Calculated properties

In₂AlP₂As [No. 8]
functional: r²SCAN+D3(BJ)
remark: doubtful: it includes the strain energy of another functional's geometry
In₃P₂As–Al₃P₂As mixing energy (Cm endmembers as reference): 14.85 meV/atom